Simulation summary

With r2SCAN-D4/SMD//B3LYP-D4, we obtain for the aqueous cleavage of the Si-H bond of SiH(SiH3)2-H (a cluster model of silicon) by two HF (3 more waters included explicitly, 1 mol dm⁻³ etchant with its components already associated, proceeds associatively) (remark: this method missed its lab check) a G_rel of the reactant complex (RC) at 25 °C, with the infinitely separated reactants set to zero of 30.7 kJ/mol, a G_rel of the 1st TS (Si–F formation with 4-fold H transfer, 25 °C, separated reactants as reference) of 83.3 kJ/mol, a free energy ΔG of the reaction intermediate referenced to infinitely separated reactants (adduct, 25 °C) of 83.3 kJ/mol and a ΔG of the product complex vs. separated reactants (25 °C) of -20.3 kJ/mol.
Calculations on hydrolytic Si–Br bond cleavage by aqueous acid (H3O⁺) in the SiH(SiH3)2–Br cluster model of halogen-etched Si (3 additional explicit water molecules, 1 M etchant, associative mechanism) with ωB97M-V/SMD//B3LYP-D4 (remark: this method missed its lab check; probably too high, as the hydronium must stay beside the bond) yield a G_rel of the reactant complex (RC) at 25 °C, with the infinitely separated reactants set to zero of 36.2 kJ/mol, a free energy ΔG of the reaction intermediate referenced to infinitely separated reactants (adduct, 25 °C) of 50.6 kJ/mol, a ΔG(TS2, Si–Br cleavage + H transfer) vs. separated reactants at 25 °C of 57.3 kJ/mol and a ΔG of the product complex vs. separated reactants (25 °C) of 54.0 kJ/mol.
With r2SCAN-D4/SMD//B3LYP-D4, we obtain for water-induced Si–C bond rupture in a low-κ organosilicate modeled as a Si(CH3)3-CH3 cluster in aqueous solution (3 further explicit waters, in pure water, dissociative path) (remark: this method missed its lab check) a G_rel of the reactant complex (RC) at 25 °C, with the infinitely separated reactants set to zero of 20.7 kJ/mol, a Gibbs energy of the first transition state relative to the separated reactants (Si-C breaks and H transfer, 25 °C) of 202.7 kJ/mol, a free-energy change at 25 °C from the separated reactants to the intermediate with the bond broken and the site left vacant of 199.0 kJ/mol and a ΔG of the product complex vs. separated reactants (25 °C) of -79.6 kJ/mol.
With PBE0-D3(BJ)/SMD//B3LYP-D4, we obtain for the aqueous cleavage of the Si-O bond of Si(C2H5)(OH)2-OSiH3 (a cluster model of a low-k film or a silane's monolayer) by acid hydrolysis with H3O⁺ (3 additional explicit water molecules, 1 M etchant, associative mechanism) (remark: this method missed its lab check; probably too high, as the hydronium must stay beside the bond) a G_rel of the reactant complex (RC) at 25 °C, with the infinitely separated reactants set to zero of 26.0 kJ/mol, a G_rel of the 1st TS (Si–O formation with 2-fold H transfer, 25 °C, separated reactants as reference) of 91.3 kJ/mol, a free energy ΔG of the reaction intermediate referenced to infinitely separated reactants (adduct, 25 °C) of 90.1 kJ/mol, a ΔG(TS2, Si–O cleavage + H transfer) vs. separated reactants at 25 °C of 90.1 kJ/mol and a ΔG of the product complex vs. separated reactants (25 °C) of 46.0 kJ/mol.
Calculations on the reaction of H3O⁺(aq) with the SiCN model cluster Si(OH)3-NHSi(CH3)3 that hydrolyzes the Si–N bond (3 additional explicit water molecules, 1 M etchant, associative mechanism) with PBE0-D3(BJ)/SMD//B3LYP-D4 (remark: this method missed its lab check) yield a G_rel of the reactant complex (RC) at 25 °C, with the infinitely separated reactants set to zero of -4.5 kJ/mol, a free energy ΔG of the reaction intermediate referenced to infinitely separated reactants (adduct, 25 °C) of 16.2 kJ/mol, a G(TS2) − ΣG(isolated reactants) for Si–N bond breaking with 2 H transfers at 25 °C of 36.9 kJ/mol and a ΔG of the product complex vs. separated reactants (25 °C) of -60.2 kJ/mol.
Calculations on the aqueous cleavage of the Si-O bond of Si(OH)3-OCH3 (a cluster model of deposited SiO2) by acid hydrolysis with H3O⁺ (3 additional explicit water molecules, 1 M etchant, associative mechanism) with ωB97M-V/C-PCM//B3LYP-D4 (remark: this method missed its lab check; probably too high, as the hydronium must stay beside the bond) yield a G_rel of the reactant complex (RC) at 25 °C, with the infinitely separated reactants set to zero of 25.8 kJ/mol, an activation free energy ΔG‡ from the isolated reactants to TS1 at 25 °C (H transfer with formation of the Si-O bond) of 66.4 kJ/mol, a free energy ΔG of the reaction intermediate referenced to infinitely separated reactants (adduct, 25 °C) of 53.6 kJ/mol, a ΔG(TS2, Si–O cleavage + H transfer) vs. separated reactants at 25 °C of 64.8 kJ/mol and a ΔG of the product complex vs. separated reactants (25 °C) of 27.8 kJ/mol.
Calculations on the aqueous cleavage of the Si-H bond of Si(GeH3)2F-H (a cluster model of SiGe) by HF2⁻ (3 further explicit waters, etchant at 1 mol/L, associative path) with LC-ωPBE-D3(BJ)/SMD//B3LYP-D4 (remark: this method missed its lab check) yield a G_rel of the reactant complex (RC) at 25 °C, with the infinitely separated reactants set to zero of 25.0 kJ/mol, a ΔG for forming the first intermediate, an adduct, from the separate reactants at 25 °C of 17.7 kJ/mol, a free energy of the Si–F bond-forming/H-transfer transition state TS2 at 25 °C relative to the reactants at infinite separation of 70.0 kJ/mol, a ΔG(separated reactants → adduct Int2) at 25 °C of 65.2 kJ/mol, a Gibbs energy of the third transition state relative to the separated reactants (Si-H breaks and H transfer, 25 °C) of 75.3 kJ/mol and a ΔG of the product complex vs. separated reactants (25 °C) of -76.9 kJ/mol.
Calculations on the reaction of H3O⁺(aq) with the SiCN model cluster Si(CH3)(OH)2-NHSiH3 that hydrolyzes the Si–N bond (3 additional explicit water molecules, 1 M etchant, associative mechanism) with LC-ωPBE-D3(BJ)/SMD//B3LYP-D4 (remark: this method missed its lab check) yield a G_rel of the reactant complex (RC) at 25 °C, with the infinitely separated reactants set to zero of 22.0 kJ/mol, a free energy of the Si–O bond-forming transition state TS1 relative to the isolated reactants at 25 °C of 44.2 kJ/mol, a free energy ΔG of the reaction intermediate referenced to infinitely separated reactants (adduct, 25 °C) of 28.5 kJ/mol, a ΔG(TS2, Si–N cleavage + H transfer) vs. separated reactants at 25 °C of 41.4 kJ/mol and a ΔG of the product complex vs. separated reactants (25 °C) of -27.4 kJ/mol.
Calculations on HCl attack on cluster-modeled low-k organosilicate (Si(CH3)(OH)2-OSiH3) in water with Si-O bond rupture (3 more waters included explicitly, 1 mol dm⁻³ etchant with its components already associated, proceeds associatively) with DLPNO-CCSD(T)/CBS//B3LYP-D4 plus ωB97M-V/SMD solvation (remark: this method missed its lab check) yield a G_rel of the reactant complex (RC) at 25 °C, with the infinitely separated reactants set to zero of 10.5 kJ/mol, a G_rel of the 1st TS (Si–Cl formation with 2-fold H transfer, 25 °C, separated reactants as reference) of 87.2 kJ/mol, a free energy ΔG of the reaction intermediate referenced to infinitely separated reactants (adduct, 25 °C) of 83.8 kJ/mol and a ΔG of the product complex vs. separated reactants (25 °C) of 49.0 kJ/mol.
Calculations on the reaction of the F⁻ anion with Al(OH)2(H2O)–NHAl(OH)2(H2O) (model compound for AlN) that cleaves the Al–N linkage in water (3 additional explicit H₂O, etchant at 1 mol L⁻¹, path starting with binding of the new group at the metal center) with r2SCAN-D4/SMD//B3LYP-D4 (remark: this method missed its lab check; includes the metal's uptake of water; the metal may hold too few waters; forms with a further bridge, which can be much lower, were left out) yield a G_rel of the reactant complex (RC) at 25 °C, with the infinitely separated reactants set to zero of -12.1 kJ/mol, a G_rel of the 1st TS (Al–F formation with 2-fold H transfer, 25 °C, separated reactants as reference) of 12.6 kJ/mol, a Gibbs free energy change from the separated reactants to the bond-intact intermediate bearing a new non-water ligand on the metal center at 25 °C of -38.9 kJ/mol, a ΔG of TS2 vs. separated reactants (Al–N cleavage, 25 °C) of 10.4 kJ/mol and a ΔG of the product complex vs. separated reactants (25 °C) of -74.2 kJ/mol.
Calculations on aqueous-phase Hf–O bond scission in the HfO2 cluster model Hf(OH)3-OHf(OH)3 by CH3COOH (3 additional explicit H₂O, etchant at 1 mol L⁻¹, path starting with binding of the new group at the metal center) with r2SCAN-D4/SMD//B3LYP-D4 (remark: this method missed its lab check; includes the metal's uptake of water; the metal may hold too few waters; forms with a further bridge, which can be much lower, were left out) yield a G_rel of the reactant complex (RC) at 25 °C, with the infinitely separated reactants set to zero of -85.2 kJ/mol, a free energy of the Hf–O bond-forming transition state TS1 relative to the isolated reactants at 25 °C of -69.0 kJ/mol, a Gibbs free energy of the first intermediate (bond intact, new non-water ligand on the metal) relative to the separated reactants at 25 °C of -130.7 kJ/mol, a ΔG of the second intermediate vs. separated reactants (bond intact, new ligand other than H2O on the metal, 25 °C) of -94.9 kJ/mol, a relative Gibbs energy of TS3 (Hf-O scission, 25 °C, separated reactants = 0) of -83.7 kJ/mol and a ΔG of the product complex vs. separated reactants (25 °C) of -88.8 kJ/mol.
Calculations on aqueous-phase OH⁻ attack cleaving the Ge–N linkage of the Ge(OH)3-NHGe(OH)3 cluster representing an oxidized germanium nitride surface (3 additional explicit water molecules, 1 M etchant, associative mechanism) with r2SCAN-D4/SMD//B3LYP-D4 (remark: this method missed its lab check) yield a G_rel of the reactant complex (RC) at 25 °C, with the infinitely separated reactants set to zero of -25.8 kJ/mol, an activation free energy ΔG‡ from the isolated reactants to TS1 at 25 °C (H transfer with formation of the Ge-O bond) of -8.1 kJ/mol, a ΔG for forming the first intermediate, an adduct, from the separate reactants at 25 °C of -25.1 kJ/mol, a G_rel of the 2nd TS (H transfer, 25 °C, reference: reactants at infinite separation) of -9.8 kJ/mol, a ΔG(separated reactants → adduct Int2) at 25 °C of -32.1 kJ/mol and a free energy of the third activated complex (H transfer) relative to the sum of the individual reactant free energies at 25 °C of -22.9 kJ/mol.
With ωB97M-V/SMD//B3LYP-D4, we obtain for H3O⁺-assisted B–O bond scission by aqueous HF in the B(OH)2–OSi(OH)3 cluster model of borosilicate glass (3 more waters included explicitly, 1 mol dm⁻³ etchant with its components already associated, proceeds associatively) (remark: this method missed its lab check) a G_rel of the reactant complex (RC) at 25 °C, with the infinitely separated reactants set to zero of 26.8 kJ/mol, an activation free energy ΔG‡ from the isolated reactants to TS1 at 25 °C (H transfer with formation of the B-F bond) of 46.7 kJ/mol, a ΔG for forming the first intermediate, an adduct, from the separate reactants at 25 °C of 16.4 kJ/mol, a ΔG(separated reactants → adduct Int2) at 25 °C of 4.5 kJ/mol, a ΔG(separated reactants → TS3, 25 °C) for B–O cleavage coupled with 2 H transfers of 42.5 kJ/mol and a ΔG of the product complex vs. separated reactants (25 °C) of 22.4 kJ/mol.
Calculations on the aqueous cleavage of the In-O bond of InF2(H2O)-OIn(OH)2(H2O) (a cluster model of In2O3) by HF with H3O⁺ (3 further explicit waters, etchant at 1 mol/L, its parts already together, a path on which the metal first binds the new group) with ωB97M-V/SMD//B3LYP-D4 (remark: this method missed its lab check; includes the metal's uptake of water; the metal may hold too few waters; forms with a further bridge, which can be much lower, were left out) yield a G_rel of the reactant complex (RC) at 25 °C, with the infinitely separated reactants set to zero of -145.7 kJ/mol, a free energy of the In–F bond-forming transition state TS1 relative to the isolated reactants at 25 °C of -116.9 kJ/mol, a Gibbs free energy change from the separated reactants to the bond-intact intermediate bearing a new non-water ligand on the metal center at 25 °C of -161.0 kJ/mol and a ΔG of the product complex vs. separated reactants (25 °C) of -94.6 kJ/mol.
Calculations on H3PO4 attack on cluster-modeled low-k organosilicate (Si(CH3)2(OH)-OH) in water with Si-O bond rupture (3 more waters included explicitly, 1 mol dm⁻³ etchant, proceeds directly with no adduct) with LC-ωPBE-D3(BJ)/SMD//B3LYP-D4 (remark: this method missed its lab check) yield a G_rel of the reactant complex (RC) at 25 °C, with the infinitely separated reactants set to zero of 12.9 kJ/mol, a Gibbs energy at 25 °C of the activated complex (forming Si···O, breaking Si···O, transfer of 2 H) minus that of the isolated reactants of 93.3 kJ/mol and a ΔG of the product complex vs. separated reactants (25 °C) of 2.8 kJ/mol.
Calculations on F⁻-induced Si–Si bond scission in the silicon model cluster SiH2(OH)–SiH2OH in water (3 additional explicit water molecules, 1 M etchant, associative mechanism) with DLPNO-CCSD(T)/CBS//B3LYP-D4 plus ωB97M-V/SMD solvation (remark: this method missed its lab check) yield a G_rel of the reactant complex (RC) at 25 °C, with the infinitely separated reactants set to zero of 15.7 kJ/mol, a free energy of the Si–F bond-forming transition state TS1 relative to the isolated reactants at 25 °C of 39.3 kJ/mol, a ΔG for forming the first intermediate, an adduct, from the separate reactants at 25 °C of 31.6 kJ/mol, a G_rel of the second TS (Si–Si bond rupture, 25 °C, zero at the isolated reactants) of 73.8 kJ/mol, a free energy of intermediate 2, with the bond cleaved and a new group on the centre, relative to the isolated reactants at 25 °C of 55.9 kJ/mol and a ΔG of the product complex vs. separated reactants (25 °C) of -92.9 kJ/mol.
With LC-ωPBE-D3(BJ)/SMD//B3LYP-D4, we obtain for the reaction of H3O⁺(aq) with the SiO2 model cluster Si(OSiH3)2F-OSiH3 that hydrolyzes the Si–O bond (3 additional explicit water molecules, 1 M etchant, associative mechanism) (remark: this method missed its lab check; probably too high, as the hydronium must stay beside the bond) a G_rel of the reactant complex (RC) at 25 °C, with the infinitely separated reactants set to zero of 37.2 kJ/mol, a free energy of the Si–O bond-forming transition state TS1 relative to the isolated reactants at 25 °C of 79.1 kJ/mol, a free energy ΔG of the reaction intermediate referenced to infinitely separated reactants (adduct, 25 °C) of 75.8 kJ/mol, a G(TS2) − ΣG(isolated reactants) for Si–O bond breaking with 2 H transfers at 25 °C of 102.6 kJ/mol and a ΔG of the product complex vs. separated reactants (25 °C) of 53.1 kJ/mol.
With PBE0-D3(BJ)/SMD//B3LYP-D4, we obtain for Si-Sn bond breaking by HF2⁻(aq) in SiGeSn modeled as a SiF3-SnH3 cluster (3 additional explicit water molecules, 1 M etchant, associative mechanism) (remark: this method missed its lab check) a G_rel of the reactant complex (RC) at 25 °C, with the infinitely separated reactants set to zero of 28.1 kJ/mol, a ΔG for forming the first intermediate, an adduct, from the separate reactants at 25 °C of -6.9 kJ/mol, a free energy of the Si–F bond-forming/H-transfer transition state TS2 at 25 °C relative to the reactants at infinite separation of 11.6 kJ/mol, a ΔG(separated reactants → adduct Int2) at 25 °C of -8.5 kJ/mol, a relative Gibbs energy of TS3 (Si-Sn scission, 25 °C, separated reactants = 0) of -4.3 kJ/mol and an INT3 free energy at 25 °C referenced to infinitely separated reactants (after bond scission, with a new group on the reaction center) of -21.2 kJ/mol.
With ωB97M-V/C-PCM//B3LYP-D4, we obtain for the oxidation of the Si–Si bond in the silicon cluster model Si(OH)3-SiH2OH by HO2⁻ in aqueous solution (extra explicit H2O: 3, etchant: 1 mol/L, reaction type: multistep oxidation) (remark: this method missed its lab check) a G_rel of the reactant complex (RC) at 25 °C, with the infinitely separated reactants set to zero of -23.2 kJ/mol, a ΔG for forming the first intermediate from the separated reactants at 25 °C, prior to bond cleavage of -19.7 kJ/mol, a Gibbs energy of the second transition state relative to the separated reactants (Si-O forms and Si-O breaks, 25 °C) of -2.3 kJ/mol, a ΔG(separated reactants → adduct Int2) at 25 °C of -15.1 kJ/mol, a Gibbs energy of the third transition state relative to the separated reactants (Si-O forms, Si-Si breaks, O-O breaks and H transfer, 25 °C) of 3.9 kJ/mol and a ΔG of the product complex vs. separated reactants (25 °C) of -610.6 kJ/mol.
Calculations on Ge–H bond cleavage in the germanium cluster model Ge(GeH3)3-H by HF2⁻ in aqueous solution (3 more waters included explicitly, 1 mol dm⁻³ etchant, proceeds directly with no adduct) with r2SCAN-D4/SMD//B3LYP-D4 (remark: this method missed its lab check) yield a G_rel of the reactant complex (RC) at 25 °C, with the infinitely separated reactants set to zero of 28.0 kJ/mol, a free energy barrier measured from the isolated reactants at 25 °C for forming Ge–F and breaking Ge–H with H transfer of 122.6 kJ/mol and a ΔG of the product complex vs. separated reactants (25 °C) of 25.8 kJ/mol.
With ωB97M-V/C-PCM//B3LYP-D4, we obtain for the aqueous cleavage of the Si-O bond of Si((CH2)3NH2)(OH)2-OSiH3 (a cluster model of a low-k film or a silane's monolayer) by F⁻ (3 further explicit waters, etchant at 1 mol/L, associative path) (remark: this method missed its lab check) a G_rel of the reactant complex (RC) at 25 °C, with the infinitely separated reactants set to zero of 25.4 kJ/mol, a free energy of the Si–F bond-forming transition state TS1 relative to the isolated reactants at 25 °C of 51.5 kJ/mol, a free energy ΔG of the reaction intermediate referenced to infinitely separated reactants (adduct, 25 °C) of 47.3 kJ/mol, a ΔG of TS2 vs. separated reactants (Si–O cleavage, 25 °C) of 68.6 kJ/mol and a ΔG of the product complex vs. separated reactants (25 °C) of 38.0 kJ/mol.
With r2SCAN-D4/SMD//B3LYP-D4, we obtain for Si-O cleavage by aqueous HO2⁻ (O-O bond preserved) in a Si(OSiH3)(OH)2-OSiH3 cluster representing SiO2 (3 additional explicit water molecules, 1 M etchant, associative mechanism) (remark: this method missed its lab check) a G_rel of the reactant complex (RC) at 25 °C, with the infinitely separated reactants set to zero of -22.8 kJ/mol, a free energy of the Si–O bond-forming transition state TS1 relative to the isolated reactants at 25 °C of 22.0 kJ/mol, a free energy ΔG of the reaction intermediate referenced to infinitely separated reactants (adduct, 25 °C) of -0.9 kJ/mol, a ΔG of TS2 vs. separated reactants (Si–O cleavage, 25 °C) of 44.0 kJ/mol and a ΔG of the product complex vs. separated reactants (25 °C) of -3.6 kJ/mol.
Calculations on the aqueous cleavage of the Si-N bond of Si(NH2)2(OH)-NHSiH3 (a cluster model of silicon nitride) by HO2⁻ (keeping its O-O bond) (3 further explicit waters, etchant at 1 mol/L, associative path) with ωB97M-V/C-PCM//B3LYP-D4 (remark: this method missed its lab check) yield a G_rel of the reactant complex (RC) at 25 °C, with the infinitely separated reactants set to zero of 0.3 kJ/mol, a free energy of the Si–O bond-forming transition state TS1 relative to the isolated reactants at 25 °C of 55.7 kJ/mol, a ΔG for forming the first intermediate, an adduct, from the separate reactants at 25 °C of 5.3 kJ/mol, a ΔG(separated reactants → adduct Int2) at 25 °C of 45.2 kJ/mol, a relative Gibbs energy of TS3 (Si-N scission, 25 °C, separated reactants = 0) of 59.1 kJ/mol and a ΔG of the product complex vs. separated reactants (25 °C) of -9.2 kJ/mol.
Calculations on the aqueous cleavage of the Ge-O bond of GeH(GeH3)2-OH (a cluster model of germanium) by F⁻ (3 additional explicit water molecules, 1 M etchant, associative mechanism) with ωB97M-V/SMD//B3LYP-D4 (remark: this method missed its lab check) yield a G_rel of the reactant complex (RC) at 25 °C, with the infinitely separated reactants set to zero of 26.2 kJ/mol, a ΔG for forming the first intermediate, an adduct, from the separate reactants at 25 °C of 45.2 kJ/mol, a ΔG(separated reactants → adduct Int2) at 25 °C of 76.7 kJ/mol and a ΔG of the product complex vs. separated reactants (25 °C) of 45.3 kJ/mol.
Calculations on the aqueous cleavage of the Ge-Ge bond of Ge(GeH3)(OH)2-GeH3 (a cluster model of germanium) by HF with HCl (3 further explicit waters, etchant at 1 mol/L, its parts already together, associative path) with r2SCAN-D4/SMD//B3LYP-D4 (remark: this method missed its lab check) yield a G_rel of the reactant complex (RC) at 25 °C, with the infinitely separated reactants set to zero of 3.5 kJ/mol, a G_rel of the 1st TS (Ge–F formation with 3-fold H transfer, 25 °C, separated reactants as reference) of 22.3 kJ/mol, a ΔG for forming the first intermediate, an adduct, from the separate reactants at 25 °C of 8.6 kJ/mol, a Gibbs free energy of TS2 (Ge–Ge cleavage with 2 H transfers) relative to the separated reactants at 25 °C of 134.2 kJ/mol, a free energy of intermediate 2, with the bond cleaved and a new group on the centre, relative to the isolated reactants at 25 °C of 117.7 kJ/mol and a ΔG(separated reactants → TS3) at 25 °C with 2 H transfers in TS3 of 118.6 kJ/mol.
With ωB97M-V/C-PCM//B3LYP-D4, we obtain for the aqueous cleavage of the Si-O bond of Si(OSiH3)F2-OSiH3 (a cluster model of SiO2) by HCl (3 further explicit waters, etchant at 1 mol/L, its parts already together, associative path) (remark: this method missed its lab check) a G_rel of the reactant complex (RC) at 25 °C, with the infinitely separated reactants set to zero of 31.0 kJ/mol, a free energy of the Si–O bond-forming transition state TS1 relative to the isolated reactants at 25 °C of 67.8 kJ/mol, a ΔG for forming the first intermediate, an adduct, from the separate reactants at 25 °C of 62.4 kJ/mol, a free energy of the Si–Cl bond-forming/H-transfer transition state TS2 at 25 °C relative to the reactants at infinite separation of 97.2 kJ/mol, a ΔG(separated reactants → adduct Int2) at 25 °C of 79.1 kJ/mol and a relative Gibbs energy of TS3 (Si-O scission, 25 °C, separated reactants = 0) of 95.9 kJ/mol.
Calculations on the aqueous cleavage of the Ge-Si bond of GeHF2-SiH3 (a cluster model of SiGe) by F⁻ (3 further explicit waters, etchant at 1 mol/L, associative path) with LC-ωPBE-D3(BJ)/SMD//B3LYP-D4 (remark: this method missed its lab check) yield a G_rel of the reactant complex (RC) at 25 °C, with the infinitely separated reactants set to zero of 39.3 kJ/mol, a ΔG for forming the first intermediate, an adduct, from the separate reactants at 25 °C of 11.3 kJ/mol, a ΔG_TS2 relative to the free reactants (Ge-O bond forming, T = 25 °C) of 71.3 kJ/mol, a ΔG(separated reactants → adduct Int2) at 25 °C of 70.5 kJ/mol, a relative Gibbs energy of TS3 (Ge-Si scission, 25 °C, separated reactants = 0) of 165.5 kJ/mol and an INT3 free energy at 25 °C referenced to infinitely separated reactants (after bond scission, with a new group on the reaction center) of 147.1 kJ/mol.
With ωB97M-V/C-PCM//B3LYP-D4, we obtain for aqueous-phase HF2⁻ attack cleaving the Ti–N linkage of the Ti(OH)3-NH2 cluster representing an oxidized titanium nitride surface (3 additional explicit H₂O, etchant at 1 mol L⁻¹, path starting with binding of the new group at the metal center) (remark: this method missed its lab check; includes the metal's uptake of water; the metal may hold too few waters) a G_rel of the reactant complex (RC) at 25 °C, with the infinitely separated reactants set to zero of 5.7 kJ/mol, a free energy of the Ti–F bond-forming transition state TS1 relative to the isolated reactants at 25 °C of 2.7 kJ/mol, a Gibbs free energy of the first intermediate (bond intact, new non-water ligand on the metal) relative to the separated reactants at 25 °C of -36.5 kJ/mol, a ΔG_TS2 relative to the free reactants (Ti-F bond forming, T = 25 °C) of -19.3 kJ/mol, a ΔG of the second intermediate vs. separated reactants (bond intact, new ligand other than H2O on the metal, 25 °C) of -68.8 kJ/mol and a relative Gibbs energy of TS3 (Ti-N scission, 25 °C, separated reactants = 0) of -52.7 kJ/mol.
Calculations on SiF3–CH3 + OH⁻(aq) (Si–C cleavage, low-k SiCOH cluster model) (2 additional explicit water molecules, 1 M etchant, associative mechanism) with DLPNO-CCSD(T)/CBS//B3LYP-D4 plus ωB97M-V/SMD solvation (remark: this method missed its lab check) yield a G_rel of the reactant complex (RC) at 25 °C, with the infinitely separated reactants set to zero of 33.5 kJ/mol, an activation free energy ΔG‡ from the isolated reactants to TS1 at 25 °C (H transfer with formation of the Si-O bond) of 37.3 kJ/mol, a free energy ΔG of the reaction intermediate referenced to infinitely separated reactants (adduct, 25 °C) of -56.1 kJ/mol, a Gibbs energy of the second transition state relative to the separated reactants (Si-O forms, Si-C breaks and H transfer, 25 °C) of 94.4 kJ/mol and a ΔG of the product complex vs. separated reactants (25 °C) of -160.1 kJ/mol.
Calculations on Si-N bond breaking by OH⁻(aq) in SiCN modeled as a Si(OH)3-NHCH3 cluster (3 additional explicit water molecules, 1 M etchant, associative mechanism) with PBE0-D3(BJ)/SMD//B3LYP-D4 (remark: this method missed its lab check) yield a G_rel of the reactant complex (RC) at 25 °C, with the infinitely separated reactants set to zero of -6.5 kJ/mol, an activation free energy ΔG‡ from the isolated reactants to TS1 at 25 °C (H transfer with formation of the Si-O bond) of 46.8 kJ/mol, a ΔG for forming the first intermediate, an adduct, from the separate reactants at 25 °C of 29.2 kJ/mol, a G_rel of the 2nd TS (H transfer, 25 °C, reference: reactants at infinite separation) of 29.6 kJ/mol, a ΔG(separated reactants → adduct Int2) at 25 °C of 5.9 kJ/mol and a Gibbs free energy of the third intermediate (adduct) relative to the separated reactants at 25 °C of -9.5 kJ/mol.
With DLPNO-CCSD(T)/CBS//B3LYP-D4 plus ωB97M-V/SMD solvation, we obtain for the Si–C cleavage reaction SiF3–CH3 + F⁻ + NH4⁺ in water (cluster model of low-k OSG) (3 more waters included explicitly, 1 mol dm⁻³ etchant with its components already associated, proceeds associatively) (remark: this method missed its lab check) a G_rel of the reactant complex (RC) at 25 °C, with the infinitely separated reactants set to zero of 24.0 kJ/mol, a free energy of the Si–F bond-forming transition state TS1 relative to the isolated reactants at 25 °C of 29.8 kJ/mol, a ΔG for forming the first intermediate, an adduct, from the separate reactants at 25 °C of -2.5 kJ/mol, a ΔG_TS2 relative to the free reactants (Si-O bond forming, T = 25 °C) of 29.9 kJ/mol, a ΔG(separated reactants → adduct Int2) at 25 °C of 31.9 kJ/mol and a Gibbs energy of the third transition state relative to the separated reactants (Si-C breaks and H transfer, 25 °C) of 133.7 kJ/mol.
With ωB97M-V/C-PCM//B3LYP-D4, we obtain for HF-mediated In–O bond scission in the In2O3 model cluster InF2(H2O)-OIn(OH)2(H2O) in water (3 additional explicit H₂O, etchant at 1 mol L⁻¹, path starting with binding of the new group at the metal center) (remark: this method missed its lab check; includes the metal's uptake of water; the metal may hold too few waters; forms with a further bridge, which can be much lower, were left out) a G_rel of the reactant complex (RC) at 25 °C, with the infinitely separated reactants set to zero of -69.1 kJ/mol, a free energy of the In–F bond-forming transition state TS1 relative to the isolated reactants at 25 °C of -63.7 kJ/mol, a Gibbs free energy change from the separated reactants to the bond-intact intermediate bearing a new non-water ligand on the metal center at 25 °C of -126.7 kJ/mol, a ΔG(TS2, In–O cleavage + H transfer) vs. separated reactants at 25 °C of -69.7 kJ/mol and a ΔG of the product complex vs. separated reactants (25 °C) of -66.4 kJ/mol.